Computed values

compound & symmetry & case & theory & remark & result \\
\hline
Co diffusion along the coincidence interface of Ru(0001) with β-Si3N4(0001) & - & 25:3 coincidence cell, rotation angle 30°, Si$_3$N$_4$ strained by 2.6% and 2.6% & RPBE & the same calculation in r2SCAN missed its lab check; an idealized interface & segregation energy relative to the most stable site in bulk Ru (negative = favourable) -0.65 eV \\
clean β-Ga$_2$O$_3$(010) & - & ordered monolayer of the phosphonic acid C10H6F17O3P (R-PO(OH)2 → RPO3H* + H*, R = 1H,1H,2H,2H-perfluorodecyl, H* on a surface anion) & optB88-vdW on rev-vdW-DF2 geometries & this kind of calculation missed its lab check; at one density or more, protons moved, so the layer isn't quite the equation's product; at one density or more, includes a rearrangement of the surface & surface density that minimises the energy per molecule, of the two values 1.46 and 2.91 1.46 molecules/nm² \\
gas-phase ligand-exchange TS for SiH$_3$N(CH$_3$)$_2$ + TiCl$_4$ → SiH$_2$ClN(CH$_3$)$_2$ + TiHCl$_3$ & - & via the spin-singlet route & ωB97X-D3(BJ) & - & breaking silicon–hydrogen bond distance 1.64 Å; Si–H Mayer BO (bond being broken) 0.52; breaking titanium–chlorine bond distance 2.52 Å; Ti–Cl Mayer BO (bond being broken) 0.53; forming Si–Cl bond length 2.28 Å; Si–Cl Mayer bond order (forming bond) 0.73 \\
gaseous WCl5(NiPr2) & - & name: pentachloro(diisopropylamido)tungsten & G0W0@ωB97X-D3(BJ)//ωB97X-D3(BJ) & not checked against measurements & electron binding energy of occupied level 1, numbered downward from the highest with degenerate levels taken together 9.8 eV; electron binding energy of occupied level 2, numbered downward from the highest with degenerate levels taken together 10.3 eV; electron binding energy of occupied level 3, numbered downward from the highest with degenerate levels taken together 10.6 eV; electron binding energy of occupied level 4, numbered downward from the highest with degenerate levels taken together 11.0 eV; electron binding energy of occupied level 5, numbered downward from the highest with degenerate levels taken together 11.2 eV; electron binding energy of occupied level 6, numbered downward from the highest with degenerate levels taken together 11.9 eV \\
β-Si$_3$N$_4$(10$\bar{1}$0) slab terminated by 4.5 NH$_2$ and 4.5 NH per square nanometer of surface & - & surface N atom (bonded to 2 H and Si, and to Zr of the adsorbate; donating an H bond to N; level with the adsorbate-free surface's top heavy atom; one of 2 alike) beside intact adsorbed ZrCl4, at a coverage of 0.76/nm² & r2SCAN+rVV10 & - & minimum bond distance r$_{min}$(N–H) 1.02 Å; longest N–H bond length 1.04 Å; d_N-Si 1.79 Å; N–Zr(ads) bond length 2.33 Å; r(H···N) as hydrogen-bond donor 1.83 Å \\
Ni-decorated Σ7 twist boundary on (111) in face-centered cubic Cu & - & solute coverage 0.86 atoms/nm² & RPBE & the same calculation in r2SCAN missed its lab check; the solute's site lies off the boundary plane & E$_{seg}$ at the most stable site (reference: most stable site in bulk Cu, negative = bound) 0.01 eV \\
ordered In$_{0.25}$Al$_{0.75}$As & P$\bar{4}$3m & interstitial chlorine atom, ordered alloy & DD-RSH-CAM & a lower state may be missing; this method missed its lab check & (-/+) charge transition level above the VBM 1.00 eV; (-/+) charge transition level below the CBM 1.26 eV \\
a-ZrO$_2$/a-Al$_2$O$_3$ stack & - & O atom (bonded to 3 Zr at 1.99 to 2.12 Å; 2.6 Å from the defect's centre; 1.5 Å into the amorphous ZrO2 from the interface) at an O vacancy (charge +2; 1.9 Å into the amorphous ZrO2 from the interface) in a stack & DFT-HSE06 & one small model of the interface; includes a wider rearrangement of the stack; atoms move off their sites; the defect has rebonded away from its first site & ground-state intrinsic atomic orbital (IAO) charge on the oxygen atom -0.76 e \\
Cl at the (11-23)[1-100] symmetric tilt grain boundary in hcp Ru & - & substituting for Ru 0.4 Å from the boundary plane, one solute atom per 0.83 nm² & DFT-r2SCAN & this method missed its lab check & segregation energy relative to a substitutional site in bulk Ru (negative = favorable segregation) -2.21 eV \\
otherwise H-covered GaN(0001) & - & reaction GeH4(g) + NH2* → NH(GeH3)* + H2(g) (exchange with a surface group; the two bonds swap partners) at a surface Ga atom, H on three top atoms in four, a neighbouring Ga bears H, 1.05 nm² cell & transition-state theory on rev-vdW-DF2//r2SCAN+rVV10 & not checked against measurements; the surface rearranged as it relaxed & log10(rate/s⁻¹) per free site from the gas at 1 Torr, 700 °C 2.1; log10(rate/s⁻¹) per free site from the gas at 1 Torr, 900 °C 2.3; log10(rate/s⁻¹) per free site from the gas at 1 Torr, 1100 °C 2.4; log10 of the rate coefficient in s⁻¹ for the barrier crossing out of an intermediate at 700 °C 6.8; log10 of the rate coefficient in s⁻¹ for the barrier crossing out of an intermediate at 900 °C 7.8; log10 of the rate coefficient in s⁻¹ for the barrier crossing out of an intermediate at 1100 °C 8.5 \\
Ge dangling bond (backed by two Ge and one Si) with N in place of the Ge near the interface of SiO2 on relaxed Si0.25Ge0.75(001) & - & 0.5 Å deep in Si$_{0.25}$Ge$_{0.75}$, measured from interface 2 & DFT-HSE06 & one site in one model & total spin magnetization in charge state -2 0.00 μ_B; d$_{min}$ of the N atom (bond to Si, q = -2) 1.642 Å; q$_{IAO}$(N), charge state -2 -1.06 e \\
the gas-phase ligand exchange GaF3 + SiH2I2 → GaF2I + SiH2FI & - & - & ωB97M-V//ωB97X-D3(BJ) & not checked against measurements & ΔH‡(298 K) relative to separated reactants on the singlet surface -43.1 kJ mol⁻¹ \\
a-InGaZnO (In:Ga:Zn = 1:4:1) & - & In atom (with a share of the trapped electrons; neighbours O at 2.07, 2.19, 2.24 and 2.32 Å; nearest metal Ga at 2.61 Å; 3.93 Å from the defect) at interstitial H (charge -1; as a hydroxyl; nearest metals Ga at 2.3 Å, Ga at 2.4 Å, Ga at 2.6 Å, Ga at 2.7 Å and Ga at 2.8 Å) & DFT-r2SCAN & not checked against measurements; a learned potential made the glass; metals trap two of the electrons, and in HSE06 such forms are almost never as stable as charge +1; includes a lasting rearrangement of the glass; without the cell's charged background, about 0.2 eV higher per unit of positive charge; with the core hole its sign may differ & initial-state In 1s binding energy relative to the average for indium in the defect-free film -0.09 eV; initial-state contribution to the In 1s binding energy shift, referenced to the same atom with no defect present -0.20 eV \\
hydroxylated (0001) slab of wurtzite ZnO (bridging OH: 5.6 nm⁻²) & - & surface Zn atom (bonded to 3 O, and to F of the adsorbate; 1.2 Å below the adsorbate-free surface's top heavy atom) beside reacted NF3 (split into NO (with O from the slab, on O) and 3 × F (on Zn)), at a coverage of 0.92/nm² & r2SCAN on r2SCAN+rVV10 geometries & the slab has an unscreened polarization field; other products may be lower & Zn Bader charge (ground state) 1.36 e; Bader charge of Zn with the core hole (hole charge included) 1.95 e \\
rhombohedral Bi2Te3 & R-3m & interstitial Cr & DFT-HSE06 & a lower state may be missing; this method missed its lab check on levels & classical activation energy for non-radiative capture of a hole by the defect with charge +1 0.18 eV; emission peak energy for radiative hole capture in charge state +1 0.34 eV \\
gallium zinc oxide (amorphous, 1 Ga per 5 Zn) & - & O atom (neighbours Zn at 1.83 Å (which has 4 O), Zn at 1.90 Å (4 O), Zn at 1.90 Å (4 O); 3.15 Å from the defect) at an O vacancy (charge 0; the missing O was bonded to 4 Zn; nearest metals Zn at 1.4 Å, Zn at 1.9 Å, Zn at 1.9 Å, Ga at 3.3 Å and Zn at 3.5 Å), 1 eV broadening, energies calibrated against the measured ZnO peak & LAK with a full core hole on r2SCAN geometries & such values missed their lab check; a learned potential made the glass & rising-edge energy at 0.25 Mb in the O K-edge absorption spectrum 531.65 eV; centre of gravity of the oxygen K-edge X-ray absorption spectrum over 528–548 eV 538.56 eV; O K-edge XAS peak position (1st of 3 peaks) 533.3 eV; O K-edge NEXAFS peak energy (2nd peak out of 3) 536.6 eV; energy of the 3rd of 3 peaks in the O K-edge XAS spectrum 545.9 eV \\